Calculated properties

crystal & system & theory & remark & piezoelectric constant e31 [C/m2] & piezoelectric constant e15 [C/m2] & e31,f [C/m2] \\
\hline
Zn0.67Mg0.33O (wurtzite), Sn content 2.08% of cation sites, compensating cation vacancies 2.08% of cation sites & cell and ions relaxed to zero stress, one Zn30Mg16SnO48 SQS cell, single ferroelectric domain & r2SCAN+rVV10 & not checked against measurements; linear only in small strains & -0.56 & -0.42 & -2.79 \\